Simulation summary

## cubic Mg2NaKH6 (Fm-3m)
r²SCAN results
ΔE vs. competing phases: 13 meV per atom

## monoclinic K8O10P2 (C2/m)
r²SCAN results
ΔE vs. competing phases: 32 meV per atom

## LaB2N3 (C2221)
r2SCAN+rVV10 results
ΔE vs. competing phases: 28 meV per atom

## hexagonal Zr2LiTe3 (P63/mmc)
r2SCAN+rVV10 results
ΔE vs. competing phases: 10 meV per atom
DOS(EF): 0.54 per eV per atom